First-principles data

Hf2TiSe2Te4 [C2/m] by MACE-MPA-0 (machine-learned potential) (remark: doubtful: it includes the strain energy of another functional's geometry) -> enthalpy of formation -0.97 eV atom⁻¹
Ag4SiCO6 [Pm] by SevenNet-0 (machine-learned potential) -> Debye temperature derived from elastic moduli 226.1 K
Ni2CuAl3 [P4/mmm] by SevenNet-l3i5 (machine-learned potential) (remark: without LO-TO splitting) -> highest optical phonon frequency at Γ 326 cm-1
ordered ZrPdCuGa0.5Al0.5 [P-4m2], neutral Pd_{Cu}, 32-atom cell, μi = μi(pure element) by optPBE-vdW (remark: doubtful: it includes the strain energy of another functional's geometry) -> formation enthalpy -0.60 eV
ordered In1.5Ga0.5B2As3Sb [P1] by r²SCAN -> DOS near EF (about ±0.4 eV) 0.095 states/eV per atom, energy of mixing ΔE_mix (reference states: In2B2As3Sb and Ga2B2As3Sb, both in space group Cm) 1.332 meV atom⁻¹
NaO2Br [P21/c] by HSE06 -> atomic volume 18.0 Å³ per atom
TaRh2Al [I4/mmm], (100) surface, t_film = 4.0 Å by HSE06 (remark: doubtful: it includes the strain energy of another functional's geometry) -> surface formation energy 2.51 J/m2
Ba6IrPt2 [R-3], La_{Ba}, 1 of 24 replaced by PET-OMat-S (machine-learned potential) -> substitution energy E_sub -0.63 eV
GeSiC [I-4m2], (100) surface, t_film = 10.0 Å by HSE06 -> DOS near EF (about ±0.2 eV) 0.145 states/eV per atom
Ta2Pd9Zn [P4/mmm], neutral Ta vacancy, 24-atom cell by r²SCAN -> average nearest-neighbor outward relaxation at the defect site -0.001 angstrom, maximum host-atom displacement 0.150 angstrom
Ti2FePd9 [P4/mmm] by PBEsol -> DOS near EF (about ±0.4 eV) 0.626 states/eV per atom, spin polarization near the Fermi level -25.89 %, maximum site-projected spin moment 3.425 Bohr magnetons
Nb3TiC2Ge2 [P3m1], neutral Ti_{i}, 32-atom cell, μi = μi(pure element) by r²SCAN -> formation enthalpy 1.71 eV
Co2PtNi2Al5 [P4/mmm], (110) surface, t_film = 8.0 Å by r2SCAN+rVV10 -> work function Φ 4.99 eV
ordered Na2AgP0.5Sb0.5 [Amm2], neutral Na_{Ag}, 32-atom cell, μi = μi(pure element) by r2SCAN+SOC (remark: doubtful: it includes the strain energy of another functional's geometry) -> formation enthalpy 0.27 eV
orthorhombic PtSi [Pnma] by r²SCAN -> unit-cell parameter a 5.621 angstrom, lattice constant b 3.614 angstrom, c-axis lattice parameter 5.946 angstrom; vs experiment: a = 5.93 Å (oP8, on the paper's own axes)
V4Pd [Fmmm], (100) surface, t_film = 9.2 Å by WC -> computed electronic band gap 0.00 eV
Pd3Au4 [Immm], (010) surface, t_film = 9.8 Å by HSE06 (remark: doubtful: it includes the strain energy of another functional's geometry) -> surface formation energy 1.33 J/m2
ordered Ta0.8Nb0.2 [I4/m], (001) surface, t_film = 8.2 Å by r2SCAN+SOC (remark: doubtful: it includes the strain energy of another functional's geometry) -> surface formation energy 2.65 J/m2
NbWV2S8 [P3m1], neutral Vac_{S} (site 6 of 8), supercell size: 36 atoms by r2SCAN+rVV10 -> DOS near EF (about ±0.4 eV) 0.309 states/eV per atom, spin polarization near the Fermi level -18.43 %, net μ_spin per cell 6.721 Bohr magnetons, maximum site-projected spin moment 0.971 Bohr magnetons
BaPt4In6 [I-42m], (100) surface, t_film = 10.6 Å by r2SCAN+D3(BJ)-ATM -> work function Φ 4.21 eV
Sc8As4SbPSe2 [C2/m] by r²SCAN -> enthalpy of formation -1.64 eV atom⁻¹
TiNbWAl [P4mm] by HSE06 -> DOS near EF (about ±0.2 eV) 0.399 states/eV per atom, mean carrier speed at the Fermi energy 3.073 10⁵ m/s
Zn2Sn2BiAsSb2 [P1] by HSE06 (remark: doubtful: it includes the strain energy of another functional's geometry) -> enthalpy of formation -0.10 eV atom⁻¹
Pt4Au, (101)-oriented slab, slab thickness ca. 10 Å, Miller indices {531} in the underlying cubic lattice, Cu substitution at the outermost Pt positions by r²SCAN -> work function Φ 4.88 eV
TaPt2Si3 [Pmc21] by HISS -> DOS near EF (about ±0.4 eV) 0.221 states/eV per atom
MgTe [Pmmn], (010) surface, 21.0 Å film by HSE06 -> average nearest-neighbor distance ⟨dNN⟩ 2.775 angstrom, slab thickness between the outermost nuclei 18.77 angstrom, separation of the closest pair of atoms 2.727 angstrom
WTiV2O8 [Cmmm], Ta_{V}, 1 of 4 replaced by r²SCAN (remark: doubtful) -> spin polarization near the Fermi level 73.32 %, net μ_spin per cell 6 Bohr magnetons
Ag2V3S6Se [P31m], neutral Se_{Ag}, supercell size: 36 atoms by r²SCAN -> average nearest-neighbor outward relaxation at the defect site 0.029 angstrom, maximum host-atom displacement 0.326 angstrom
La2Cu2O5 [Pbam], (100) surface, t_film = 10.8 Å by vdW-DF3-opt1 -> work function Φ 3.69 eV
Hf2Ti2Al3 [Cmmm], neutral Hf_{Ti}, supercell size: 28 atoms by r²SCAN -> DOS near EF (about ±0.4 eV) 0.521 states/eV per atom
Mg5S4Se [I4/mmm], (100) surface, 3.7 Å film by r²SCAN -> surface formation energy 0.70 J/m2
ordered YSc1.5In1.5N4 [Cmm2], O_{N} (next to 1 In, 3 Sc and 2 Y), 1 of 16 replaced by HSE06 -> computed maximum bandgap in the neighbourhood of the Fermi energy 2.317 eV, computed energy separation between the highest filled and lowest empty states 0.000 eV